First-principles data

GW (G0W0 from r2SCAN) predicts that chalcopyrite MgGeP<sub>2</sub> has a calculated electronic band gap of 2.31 eV. Experiment gives MgGeP2 (sphalerite, F-43m) a band gap of 2.0 eV.
HSE06 gives Cu<sub>2</sub>FeV<sub>3</sub>(PO<sub>4</sub>)<sub>6</sub> (P1) a calculated minimum direct band gap of 0.28 eV.
r2SCAN gives Am4Pd3Cu (Pmm2) a total magnetic moment per atom of 3.54 Bohr magnetons per atom.
r2SCAN+U gives CaNi<sub>2</sub>(P<sub>2</sub>O<sub>7</sub>)<sub>2</sub> (P1) a nearest-neighbour P–O distance of 1.48 Å, a nearest-neighbour Ni–O distance of 1.99 Å and a nearest-neighbour Ca–O distance of 2.23 Å.
r2SCAN predicts that tetragonal MnFeAs (P4/nmm) has an interband contribution to ε<sub>2</sub> at 0.5 eV of 17, an interband contribution to ε<sub>2</sub> at 0.75 eV of 26, an interband contribution to ε<sub>2</sub> at 1 eV of 26, an interband contribution to ε<sub>2</sub> at 1.25 eV of 26, an interband contribution to ε<sub>2</sub> at 1.5 eV of 27 and an interband contribution to ε<sub>2</sub> at 2 eV of 22.
r2SCAN+U gives RaSrCu2O4 (P4/mmm) a formation energy from the elements of -1.84 eV/atom.
r2SCAN predicts that Mo<sub>2</sub>Co<sub>3</sub>Si Laves phase has a free-carrier plasma frequency of 2.77 eV, an RMS Fermi velocity of 1.87 ×10⁵ m/s, a product of resistivity and mean free path of 13.2 ×10⁻¹⁶ Ω m², a minimum plasma frequency of 2.58 eV, a Drude plasma energy (maximum over directions) of 3.11 eV and a ρλ product along the best axis of 11.2 ×10⁻¹⁶ Ω m².
r2SCAN predicts that the Sc-Pd-Zn compound Sc<sub>6</sub>Pd<sub>5</sub>Zn (Cmmm) has a 450 nm reflectance of 23 %, a 550 nm reflectance of 41 %, a 633 nm reflectance of 56 % and a 650 nm reflectance of 59 %.
r2SCAN predicts that the Ni-Pd-Cu compound NiPd<sub>3</sub>Cu<sub>4</sub> (P4/mmm) has a Ni 3d electron count per atom (filled states) of 8.9, a centre of gravity of the occupied Ni 3d states with respect to the Fermi energy of -1.72 eV, a Pd 4d electron count per atom (filled states) of 9.5, a centre of gravity of the occupied Pd 4d states with respect to the Fermi energy of -2.56 eV, a Cu 3d electron count per atom (filled states) of 9.8 and a centre of gravity of the occupied Cu 3d states with respect to the Fermi energy of -2.28 eV.
r2SCAN+U gives NaSrPuCl6 (P-31c) a Pu 6d electron count per atom (filled states) of 1.8, a Pu 5f electron count per atom (filled states) of 5.2, a normalized first moment of the occupied Pu 5f projected density of states about the VBM of -0.54 eV, a Cl 3p electron count per atom (filled states) of 5.6 and a normalized first moment of the occupied Cl 3p projected density of states about the VBM of -2.67 eV.
r2SCAN gives Rb2AgSc3F12 (R-3m) a DOS effective mass m<sub>d</sub>* of the conduction band of 0.73 mₑ, a 300 K effective density of conduction-band states N<sub>C</sub> of 1.6e+19 per cm³, an energy distance from the lowest conduction band to the next of 0.44 eV, a valence-band hole effective mass of 27 mₑ, a density-of-states mass m<sub>d</sub>* for holes of 25 mₑ and a 300 K effective density of valence-band states N<sub>V</sub> of 3.1e+21 per cm³.
r2SCAN+rVV10 gives Na2UPu2Se6 (C2/m) a 300 K effective density of valence-band states N<sub>V</sub> of 9.9e+19 per cm³, a ΔE to next VB (same spin) of 0.30 eV and a splitting between the highest spin-up and highest spin-down valence states of 1.52 eV.
r2SCAN gives PuGe<sub>2</sub> (plutonium germanide) (I4<sub>1</sub>/amd) a bulk modulus B<sub>0</sub> of 67 GPa.
r2SCAN gives the Zr-Cu-Sn compound ZrCuSn (P6<sub>3</sub>/mmc) a nearest-neighbour Cu–Sn distance of 2.57 Å and a nearest-neighbour Zr–Cu distance of 3.04 Å.
r2SCAN+rVV10 gives AgBiIn<sub>4</sub>Se<sub>8</sub> (silver bismuth indium selenide) (R3m) a K/μ of 4.44, a speed of sound (longitudinal) of 3.54 km s⁻¹, a sound velocity v<sub>T</sub> (shear mode) of 1.47 km s⁻¹, a v<sub>m</sub> of 1.67 km s⁻¹, a T<sub>Debye</sub> of 165 K and an amorphous limit of the lattice thermal conductivity of 0.40 W/mK.
HSE06 gives KNaGeO3 (Pna21) a calculated minimum direct band gap of 5.01 eV and a calculated band gap in the presence of spin-orbit coupling of 5.01 eV.
r2SCAN predicts that Zr<sub>4</sub>FeN<sub>2</sub> (zirconium iron nitride) (Cmcm) has a maximum spin moment within an atomic sphere of 1.82 Bohr magnetons.
r2SCAN predicts that AsP<sub>2</sub>BrO<sub>8</sub> (C2/m) has a DOS effective mass m<sub>d</sub>* of the conduction band of 1.3 mₑ, a 300 K effective density of conduction-band states N<sub>C</sub> of 3.8e+19 per cm³, an energy distance from the lowest conduction band to the next of 1.86 eV, a valence-band hole effective mass of 4.8 mₑ, a density-of-states mass m<sub>d</sub>* for holes of 5.1 mₑ and a 300 K effective density of valence-band states N<sub>V</sub> of 2.8e+20 per cm³.
r2SCAN predicts that KLiBaH<sub>4</sub> (potassium lithium barium hydride) (Cmcm) has a principal EFG component V<sub>zz</sub> at the K site of 0.26 ×10²¹ V/m², a (V<sub>xx</sub> − V<sub>yy</sub>)/V<sub>zz</sub> at the K site of 0.74, an absolute value of eQV_zz/h at the potassium nucleus of 0.372 MHz, a K NQR frequency ν<sub>NQR</sub> (highest line) of 0.202 MHz, a principal EFG component V<sub>zz</sub> at the Li site of 0.118 ×10²¹ V/m² and a (V<sub>xx</sub> − V<sub>yy</sub>)/V<sub>zz</sub> at the Li site of 0.18.
r2SCAN gives the Y-Al compound YAl<sub>6</sub> (P4/nbm) an elastic stiffness constant C<sub>11</sub> of 125 GPa, an elastic stiffness constant C<sub>12</sub> of 37.3 GPa, an elastic stiffness constant C<sub>13</sub> of 41.6 GPa, an elastic stiffness constant C<sub>33</sub> of 206 GPa, an elastic stiffness constant C<sub>44</sub> of 50.4 GPa and an elastic stiffness constant C<sub>66</sub> of 7.3 GPa.
r2SCAN+U gives Cu<sub>4</sub>MnCl<sub>6</sub>F (F-43m) a real relative permittivity (n² − k²) at 633 nm of 3.1 and an imaginary part of the dielectric function at 633 nm of 0.09.
r2SCAN predicts that Sc<sub>2</sub>Nb<sub>4</sub>In<sub>3</sub>C<sub>3</sub> (scandium niobium indium carbide) (C2/c) has a Fermi-level density of states of 0.45 per eV per atom.
r2SCAN+U gives CaCuIrO<sub>5</sub> (calcium copper iridium oxide) (P-1) a magnitude of the Cu spin magnetic moment with spin-orbit coupling of 0.60 Bohr magnetons.
r2SCAN gives La2Pt4GaSn3 (P-4m2) a nearest-neighbour Pt–Sn distance of 2.61 Å, a nearest-neighbour Pt–Ga distance of 2.62 Å and a nearest-neighbour La–Ga distance of 3.46 Å.
r2SCAN predicts that the Sc-Ta-Pt compound ScTaPt<sub>6</sub> (P4/mmm) has a Fermi-level density of states of 0.095 per eV per atom.
r2SCAN predicts that Am<sub>5</sub>Ta<sub>2</sub>O<sub>12</sub> (americium tantalum oxide) (C2/m) has a formation energy from the elements of -3.22 eV/atom.
r2SCAN gives Sr<sub>5</sub>Rh<sub>14</sub>B<sub>10</sub> (strontium rhodium boride) (Fmmm) a G of 98.2 GPa, a Young's modulus of 250 GPa, a Poisson's ratio (μ) of 0.27, a density of 8.27 g/cc, a bulk modulus under hydrostatic loading of 183 GPa and a universal anisotropy index A^U of 0.09.
r2SCAN gives Fr<sub>8</sub>Au<sub>5</sub>S (francium gold sulfide) (I-4) a formation energy from the elements of -0.45 eV/atom.
r2SCAN predicts that Fe<sub>2</sub>NiAuN (iron nickel gold nitride) (P4/mmm) has a Fermi-level density of states of 0.39 per eV per atom.
r2SCAN+rVV10 predicts that CsCuNpTe<sub>3</sub> (cesium copper neptunium telluride) (Cmcm) has an effective hole mass parallel to a of 0.66 mₑ, a m<sub>h</sub>* along c of 2.5 mₑ and a hole eff. mass (b direction) of 20 mₑ.
r2SCAN gives the Sc-Ag-Zn compound Sc<sub>6</sub>AgZn<sub>3</sub> (P2<sub>1</sub>/m) a free-carrier plasma frequency of 1.41 eV, an RMS Fermi velocity of 1.34 ×10⁵ m/s, a product of resistivity and mean free path of 36.8 ×10⁻¹⁶ Ω m², a minimum plasma frequency of 1.36 eV, a Drude plasma energy (maximum over directions) of 1.47 eV and a ρλ product along the best axis of 34.1 ×10⁻¹⁶ Ω m².
r2SCAN+U+rVV10 gives TlFeCl<sub>4</sub> (thallium iron chloride) (P2<sub>1</sub>/m) a hole mass 9° off the c-axis of 2.4 mₑ, a m* of holes at 9° from the normal to (100) of 3.7 mₑ and a hole eff. mass (b direction) of 5.2 mₑ.